When the reaction SiH2(g) + H* → SiH3* (insertion in a surface bond) at a surface N atom on H-terminated GaN(000-1) (H coverage of 3/4 monolayer, surface supercell of 1.05 nm²) is calculated with transition-state theory on RPBE//r²SCAN+rVV10 (remark: not checked against measurements), the log k (base 10, s⁻¹) referenced to the adsorbed state, T = 700 °C is 0.5, the log k (base 10, s⁻¹) referenced to the adsorbed state, T = 900 °C is 2.8 and the log k (base 10, s⁻¹) referenced to the adsorbed state, T = 1100 °C is 4.5.